We ran HSE06 on Al3ZnIn2 (space group P4/mmm) and found that its lowest optical phonon at the zone centre (negative if imaginary) is 15.94 cm⁻¹.
When chalcopyrite copper gallium telluride (space group #122) is calculated with PET-OMAD-S (machine-learned potential), the volume is 27 Å³/atom.
When tellurium (space group #148) (at 1.5 GPa) is calculated with PBEsol, the lowest optical phonon at the zone centre (negative if imaginary) is 67.24 cm⁻¹.
When HfAu5 (space group #189) is calculated with HSE06, the formation energy is -0.3 eV/atom.
When Ga2AlNSb2 (space group #156) is calculated with r2SCAN, the density is 5.089 g/cm³, the mean distance to the nearest neighbour is 2.318 Å, the lattice constant a is 4.002 Å, the lattice constant c is 9.972 Å and the mean distance from the N site to its 4 nearest neighbours is 2.246 Å.
We ran HSE06 on Ni2CuGa4 (space group #139) and found that its lowest optical phonon at the zone centre (negative if imaginary) is 59.01 cm⁻¹.
When BaCaBiTaO6 (space group #146) is calculated with r2SCAN, the density is 7.320 g/cm³, the mean distance to the nearest neighbour is 2.122 Å, the lattice constant a is 5.983 Å, the lattice constant c is 14.56 Å and the mean distance from the Ta site to its 6 nearest neighbours is 2.008 Å.
We ran HSE06 on CuIn (space group P6/mmm) and found that its volume is 19 Å³/atom.